{"formula": "GdGeSn", "sg": "I-4m2", "xc": "LDA+U", "density of states within about 0.4 eV of the Fermi level [states/eV per atom]": 0.442, "spin polarisation near the Fermi level [%]": -3.45, "largest spin moment on one atom [μB]": 6.958}
{"formula": "Al2Ga2N2PAs", "sg": "Pm", "case": "1 + 1 superlattice", "xc": "rVV10", "calculated band gap [eV]": 0.00}